Computed values

At the r²SCAN, with independent particles level, ScHfN2 (space group R-3m) shows a thin-film extinction coefficient (k) at λ = 193 nm of 1.29, a film n at 193 nm of 2.53 and a thickness giving an optical density (OD) of 3 at a wavelength of 193 nm of 80 nm.
At the r²SCAN, with independent particles level, orthorhombic Ca3La3Au4 (space group Amm2, orthorhombic) shows a thin-film extinction coefficient (k) at λ = 193 nm of 1.95 and a film n at 193 nm of 1.38.